Computed values

compound & system & theory & remark & result \\
\hline
gaseous SnEt⁻ & triplet, anion of: ethyltin & PBE0-D3(BJ)//ωB97X-D3(BJ) & the singlet is spin-contaminated, so the true gap is probably about twice this & electronic energy of the singlet state with respect to the triplet state 0.21 eV \\
zinc-blende SiGe & chromium incorporated on the silicon sublattice, chemically ordered alloy, total spin moment of 2 μ_B in the 0 charge state and 3 μ_B in the -1 charge state & HISS & may be a broken-symmetry spin state & configuration coordinate displacement ΔQ for the 0/-1 transition 2.61 amu^½ Å; maximum atomic displacement between charge states 0 and -1 0.14 angstrom \\